DFT results

When YNbMo₄ [#216] is calculated with PET-OMat-S (machine-learned potential), the heat of formation is 0.1 eV per atom.
When a two-dimensional structure of PbSnO₂ is calculated with PBEsol, the calculated Eg^dir is 2.654 eV.
When GaAlN₂ [#156] is calculated with LDA, the hole eff. mass (directional harmonic avg.) is 0.655 m0.
We ran r2SCAN on h-boron nitride [#194] (+1.5% biaxial strain in the (0001) plane) (remark: doubtful) and found that its hole eff. mass (directional harmonic avg.) is 1.004 m0.
We ran PBE on SrAgOF [#129] (at 4 GPa) and found that its ΔV/V is -4.926 %.
When Al₅As₂Sb₃ [#119] (+1% biaxial strain in the (001) plane) is calculated with PBEsol, the calculated Eg^dir is 0.716 eV.
When HgSnCO [#160] (+5.4% shear strain between [1-100] and [0001]) is calculated with PBE, the lowest zone-center optical phonon frequency (negative if imaginary) is 17.63 1/cm.
We ran PBEsol on Au₄In [#187] (remark: without LO-TO splitting) and found that its maximum zone-center phonon frequency (no LO-TO splitting) is 156 1/cm.
When GeSi2N4 [Cc] (-0.75% biaxial strain in the (001) plane) is calculated with GFN1-xTB (tight binding), the cell volume per atom is 11 Å^3/atom.
We ran PBE on InGaAlSb₃ [#156] (remark: doubtful) and found that its Hill-averaged shear modulus GH is 18.15 GPa, its Young's modulus (Voigt–Reuss–Hill average) is 47.71 GPa, its single-crystal elastic constant C11 is 66.25 GPa, its single-crystal elastic constant C12 is 40.16 GPa, its single-crystal elastic constant C13 is 21.81 GPa and its single-crystal elastic constant C33 is 84.66 GPa.
We ran PBEsol on TiZr₂Ta₅Si₄ [#35] (-3% uniaxial strain along [010]) (remark: doubtful) and found that its ΔE vs. the undeformed cell is 14.51 meV per atom.
We ran PBEsol on TaWO₅ [#38] and found that its heat of formation is -2.5 eV per atom.
We ran LDA on Ge₃Ga₂Se₆ [#160] and found that its heat of formation is -0.4 eV per atom.
We ran MACE-MPA-0 (machine-learned potential) on SnP2 [Pa-3] and found that its longitudinal wave velocity of the polycrystalline aggregate is 4.745 km/s, its transverse sound velocity vt of the polycrystalline aggregate is 2.773 km/s and its θD from elastic constants is 329.5 K.
When Ge₉Si₅ [#160] is calculated with PBE, the cell volume per atom is 23 Å^3/atom.
When TiAlO₃ [#155] is calculated with SevenNet-0 (machine-learned potential), the bulk elastic modulus is 202 GPa.